DFT results

disordered RuO2 layer on Ru(0001), with 3.8 OH per nm² (a model of ruthenium's native oxide), inhibitor layer of aniline (bound by aniline + OH* → C6H6N* + H2O), 1.57 nm² cell
functional: rev-vdW-DF2//r²SCAN+rVV10
remark: r2SCAN+rVV10 missed its lab check on layers' densities and losses; its electronic state is in doubt; one patch of a glass that a learned potential made; sensitive to the site
coverage-dependent reaction energy per added molecule (0 to 0.6 molecules per nm²): -0.76 eV
coverage-dependent reaction energy per added molecule (0.6 to 1.3 molecules per nm²): -0.78 eV
coverage-dependent reaction energy per added molecule (1.3 to 1.9 molecules per nm²): -0.72 eV
coverage-dependent reaction energy per added molecule (1.9 to 2.5 molecules per nm²): -0.41 eV
coverage-dependent reaction energy per added molecule (2.5 to 3.2 molecules per nm²): -0.62 eV
coverage-dependent reaction energy per added molecule (3.2 to 3.8 molecules per nm²): -0.36 eV

a free-standing (100) film of 6 cation layers cut from monoclinic (P21/c) ZrO2, with 2 HCl taken up on each face per 28 Å² cell
functional: HSE06 on r²SCAN+rVV10 geometries
remark: not checked against measurements; sensitive to the arrangement of H
absolute electrostatic potential energy difference between the vacuum regions on either side of the slab: 0.00 eV
ionisation energy minus that of the adsorbate-free film (taken from the bulk valence band edge, mean of both sides): 0.89 eV

VSi2 (space group P6222), (10-10) surface, outer planes as cut: Si/V2/Si/Si2 at depths of 0.0/0.7/1.4/2.0 Å
functional: rev-vdW-DF2
remark: not checked against measurements
E_vac − EF: 4.5 eV
experiment: VSi2 (P6222): work function 3.2 eV (298 K)

wurtzite gallium nitride (space group P63mc, hexagonal), missing Ga atom adjacent to a Sc dopant on a Ga site, spin magnetic moments of 2 and 3 μB in charge states +1 and 0, respectively
functional: DD-r²SCAN
remark: may be a broken-symmetry spin state; the spin is unsure; the pair isn't bound at some charges; such values missed their lab check
ΔE_rel at q = +1, initial geometry q = 0: 0.54 eV
Huang–Rhys factor in charge state +1, starting from the geometry of charge state 0: 13
1D effective phonon energy ħΩ, charge +1, +1/0 CCD: 35 meV
ΔE_rel at q = 0, initial geometry q = +1: 0.46 eV
Huang–Rhys factor in charge state 0, starting from the geometry of charge state +1: 11
1D effective phonon energy ħΩ, charge 0, +1/0 CCD: 34 meV

PdSi (palladium monosilicide) (space group Pnma, orthorhombic), slip on (010) with slip vector [001], interplanar spacing at the slip plane 1.72 Å, lattice parameters b < a < c
functional: RPBE on r²SCAN geometries
remark: not checked against measurements
unstable stacking-fault energy, relaxed only along the normal: 1127 mJ/m²

a 3-atom Rh cluster on Rh(111), lowest form found, unreacted with the surface
functional: r²SCAN+rVV10
remark: this method missed its lab check; the slab's magnetism may be an artefact
per-atom dissociation energy of the supported cluster into isolated adatoms: 0.58 eV
energy to remove one atom from the cluster as an isolated adatom: 1.09 eV
ΔE per atom relative to bulk metal: 1.04 eV
Eb/n relative to isolated gas-phase atoms (positive = bound): 4.75 eV

(0001) face of graphite, one impact of a neutral 48 eV Ar atom, incident along the normal, on a line that passes 0.70 Å from C at the top and 0.72 Å from C at the top, slab at 0 K, at the moment of the greatest force on the projectile
functional: r²SCAN molecular dynamics
remark: one trajectory, not a mean
net force on the projectile: 36.3 eV/Å
rNN(projectile–C): 1.46 angstrom
depth z of the projectile (z = 0 at the topmost host atom, z > 0 below): -1.00 angstrom
E_kin,proj: 21.27 eV

SiH2Cl2/HfSi(210) (Si termination, lattice parameters b < c < a)
functional: RPBE//rev-vdW-DF2
remark: the same calculation in rev-vdW-DF2 missed its lab check on binding energies
ΔG_ads (harmonic approximation, 200 °C, 10 Pa): 0.61 eV
ΔG_ads (harmonic approximation, 300 °C, 10 Pa): 0.87 eV
ΔG_ads (harmonic approximation, 400 °C, 10 Pa): 1.12 eV

amorphous SiO2 with 4.1 OH per nm², reaction [C2H3O2]* + Ru(EtCp)2 → EtCp* + [C2H3O2]Ru(EtCp) (Ru(EtCp)2 = bis(ethylcyclopentadienyl)ruthenium) at a full inhibitor layer of acetic acid (bound by AcOH + OH* → C2H3O2* + H2O; 3.4 per nm²), less one molecule per cell,, 1.45 nm² cell, gas at 10 Pa
functional: transition-state theory on rev-vdW-DF2//r²SCAN+rVV10
remark: not checked against measurements; from a constrained structure, not a true saddle; one patch of a glass that a learned potential made; the slab has a lower form; with estimated vibrations
log10 of the first-order rate constant for reaction of the adsorbed species, in s⁻¹, at 250 °C: -17.5

an isolated pair of neutral Zn and Br atoms, lowest electronic state found, classical scattering by the repulsive part of the potential, by centre-of-mass energy
functional: scalar-relativistic CCSD(T)
remark: not checked against measurements
momentum-transfer cross section at 100 eV: 3.80 Å²
momentum-transfer cross section at 300 eV: 2.38 Å²
momentum-transfer cross section at 1000 eV: 1.35 Å²
momentum-transfer cross section at 3000 eV: 0.695 Å²

first transition state in the aqueous cleavage of the Si-O bond of Si(OH)3-OC2H5 (a cluster model of deposited SiO2) by acid hydrolysis with H3O⁺, 3 further explicit waters, etchant at 1 mol/L, associative path; at this point: Si-O forms and H transfer
functional: B3LYP-D4/C-PCM
length of the Si–O bond to the leaving group: 1.747 angstrom
imag. freq. (abs. value): 195 cm-1
forming Si–O bond distance: 2.253 angstrom
forming bond–leaving group bond angle: 179 deg

Al2O3 (amorphous, 7.2 surface OH per nm²), C atom (bonded to 2 H, C and Al; C-C 1.54 Å, C-Al 2.02 Å) of intact adsorbed AlEt3, θ = 0.90 nm⁻²
functional: PBEsol ΔSCF on r²SCAN+rVV10 geometries
remark: its lab check passed, but had no case like this; one small patch, and a learned potential made the glass; the surface is metastable, as it has a lower form
BE(C 1s) relative to E_vac of the surface prior to adsorption (single-line experimental calibration): 288.20 eV

gas-phase reaction La(Me-amd)3 → La(Me-amd)2 + Me-amd, Me-amd: N,N'-dimethylacetamidinato
functional: a collision-limit estimate on r²SCAN-D4//PBE0-D3(BJ)
remark: not checked against measurements
log10 of an upper bound on the high-pressure rate constant in s⁻¹ at 200 °C: -27.4
log10 of an upper bound on the high-pressure rate constant in s⁻¹ at 300 °C: -19.3
log10 of an upper bound on the high-pressure rate constant in s⁻¹ at 400 °C: -13.6

Mo(110)-(2×1) with 0.5 ML of O in threefold hollow sites, surface Mo atom (bonded to 2 O and 10 Mo, and to S of the adsorbate; 1.1 Å below the adsorbate-free surface's top heavy atom) beside reacted MeSH (split into CH3S (on Mo) and H (on Mo)), θ = 0.89 nm⁻²
functional: PBEsol ΔSCF on r²SCAN+rVV10 geometries
remark: its lab check passed, but had no case like this; other products may be lower
Mo 3d5/2 XPS peak position on a Fermi-referenced binding-energy scale calibrated with one measured line: 228.27 eV
Mo 3d5/2 relative binding energy (substrate line set to zero): 0.38 eV

the reaction MoO2(NH2)* → MoO(NH2)* + O* on Mo/N-terminated β-Mo2N(001)
functional: rev-vdW-DF2
remark: this method missed its lab check
transition-state energy relative to the adsorbed reactant: 1.00 eV

fluorine substituting for oxygen in amorphous indium zinc oxide with In:Zn = 5:1, O site, d(Zn–O) = 1.87, 1.91 Å and d(In–O) = 2.03 Å in the defect-free cell
functional: HSE
remark: a learned potential made the glass; not checked against measurements; one site in one model
reaction energy Er for occupying the vacant O site from ½F2 (charge state going from 0 to +1, electron chemical potential at the CBM, negative if downhill): -4.74 eV
reaction energy Er for occupying the vacant O site from ½F2 (charge state going from +2 to +1, electron chemical potential at the CBM, negative if downhill): -4.36 eV

gas-phase electron-impact dissociative ionization IrO2Cl2 + e⁻ → O⁺ + IrOCl2 + 2e⁻
functional: PBE0-D3(BJ)//ωB97X-D3(BJ)
remark: not checked against measurements
thermodynamic threshold (T = 0 K): 16.93 eV

single Zn atom on freestanding monolayer h-BN with a tetravacancy (one N and its three nearest neighbours missing)
functional: r²SCAN+rVV10
remark: this method missed its lab check
binding energy at the global-minimum site with respect to the free atom, positive if bound: 4.31 eV
energy relative to bulk Zn at its deepest site: -2.63 eV
ΔE_min (ref. adatom on pristine sheet): -4.17 eV

aqueous cleavage of the Si-F bond of Si(OSiH3)3-F (a cluster model of fluorinated SiO2) by water (helped by F⁻), associative attack at 1 molar etchant, with 3 more water molecules included explicitly
functional: B3LYP-D4/C-PCM
remark: this method missed its lab check
Gibbs free energy at 25 °C of the upper point relative to the lower point (points taken from the ωB97M-V barrier): 38.0 kJ/mol

gaseous PH(NHMe)2, name: bis(methylamino)phosphine
functional: ωB97M-V without VV10//ωB97X-D3(BJ)
dipole moment μ: 2.23 D

solid Hf(C6H7N2)2(NMe2)2 (C6H7N2 has SMILES CN=c1cccc[n-]1), molecular crystal, space group Fdd2, 2 formula units per primitive cell, hypothetical packing copied from the Ti analogue
functional: rev-vdW-DF2
calculated density: 1.746 g/cm³
shortest cell axis length: 8.665 angstrom
median of the three unit-cell edge lengths: 13.495 angstrom
greatest of the three unit-cell edge lengths: 31.297 angstrom

clean Ru(0001) surface, tricarbonyl(trimethylenemethane)ruthenium adsorbed on a full inhibitor layer of 1,2,4-triazole (bound by triazole → C2H3N3*; 3.8 per nm²), supercell area of 1.57 nm²
functional: transition-state theory on r²SCAN+rVV10
remark: not checked against measurements; the adsorbed precursor has a lower state, perhaps behind a barrier; with estimated vibrations
Arrhenius Ea for molecular desorption at 250 °C: 0.62 eV
log10(ν_des / s⁻¹) for desorption of the intact molecule at 250 °C: 17.6
log10 of the molecular desorption rate constant in s⁻¹ at 150 °C: 10.1
log10 of the molecular desorption rate constant in s⁻¹ at 250 °C: 11.6
log10 of the molecular desorption rate constant in s⁻¹ at 350 °C: 12.5

gas-phase reaction InH(OH)2⁻ → InH(OH) + OH⁻
functional: ωB97M-V//ωB97X-D3(BJ)
remark: not checked against measurements
dissociation energy D_0: 2.88 eV

e + GeCl3(OH) → Cl + GeCl2(OH)+ + 2e (dissociative ionization, gas phase)
functional: B2GP-PLYP-D3(BJ)//ωB97X-D3(BJ)
remark: not checked against measurements
thermodynamic threshold (T = 0 K): 12.06 eV

low-density a-InGaZnO4 (ρ = 4.75 g/cm³), Ga atom (with a share of the trapped electrons; neighbours O at 1.82, 1.88 and 1.90 Å; nearest metal Zn at 2.59 Å; 1.62 Å from the defect) at an O vacancy (charge 0; the missing O was bonded to 2 Ga and 1 Zn; nearest metals Zn at 1.3 Å, Ga at 1.6 Å, Ga at 1.7 Å, Ga at 3.5 Å and In at 3.8 Å)
functional: LAK ΔSCF on r²SCAN geometries
remark: not checked against measurements; a learned potential made the glass
Ga 2p XPS binding energy shift vs. the mean over Ga atoms in the defect-free film: -0.33 eV

Si(100)-(2×1), with one Cl on each dimer atom, etch step (*Si)SiCl3 + *Si-Cl → *Si-*Si + SiCl4(g), where the two that stay were already bonded before the step (SiCl4 leaving, with a neighbour's Cl; once the site has reacted with 2 HCl), 1.18 nm² cell
functional: r²SCAN+rVV10
remark: this method missed its lab check on desorption; includes the strain of a crowded layer
reaction energy to the separated products: 1.07 eV
product desorption energy: 0.31 eV

gas-phase dissociative electron attachment e⁻ + Nb(NtBu)H3 → Nb(NtBu)H2⁻ + H
functional: r²SCAN-D4//ωB97X-D3(BJ)
remark: not checked against measurements
thermodynamic threshold (T = 0 K): 1.95 eV

an isolated pair of neutral Be and F atoms, lowest electronic state found
functional: scalar-relativistic r²SCAN
energy of the HOMO with the atoms 0.6 Å apart: -3.79 eV
energy of the HOMO with the atoms 0.7 Å apart: -4.39 eV
energy of the HOMO with the atoms 0.8 Å apart: -4.65 eV
energy of the HOMO with the atoms 0.9 Å apart: -4.83 eV
energy of the HOMO with the atoms 1 Å apart: -4.99 eV
energy of the HOMO with the atoms 1.1 Å apart: -5.16 eV

gas-phase electron-impact dissociative ionization CF3CH2CH3 + e⁻ → F⁺ + CH3CH2CF2 + 2e⁻, parent molecule: 1,1,1-trifluoropropane
functional: B2GP-PLYP-D3(BJ)//ωB97X-D3(BJ)
remark: this method's mean absolute error is over its lab check's limit
thermodynamic threshold (T = 0 K): 22.71 eV

the reaction Ir(Cp)* + O* → Ir* + cyclo[CH(O)CHCHCHCH]* on Ir(211)
functional: rev-vdW-DF2
remark: the saddle is only one stage's, and another may be higher; a much lower path may exist; DFT didn't follow the whole path
dTS(Ir-C), breaking bond: 2.15 angstrom
dTS(C-O), forming bond: 2.11 angstrom
rigid-slab imaginary frequency at the first-order saddle point, given as a positive number: 289 cm-1
net charge on the adsorbate at the saddle point (Bader partitioning): -0.44 e
zero-point energy contribution to the forward activation barrier: -0.04 eV

CH3CH(CH2)O(ads) on the mixed Si–Ti termination of C54-TiSi2(131) (unit cell edges a < b < c)
functional: rev-vdW-DF2
sum of net atomic Bader charges over the adsorbate: -1.19 e
adsorbate-induced work function change, one adsorbate per 1.11 nm²: -0.24 eV
highest unscaled harmonic adsorbate frequency ω_max: 3024 cm-1

zincblende indium antimonide (space group F-43m, cubic), Mg dopant on an In site, μi = μi(pure element) for every species
functional: HSE
remark: an unsure finite-size correction; not checked against measurements
ΔHf (EF = E_VBM + Eg/2): 0.07 eV
favored charge state for the Fermi level at the gap center: -1 e
defect formation energy at the valence band maximum (q = -1): 0.25 eV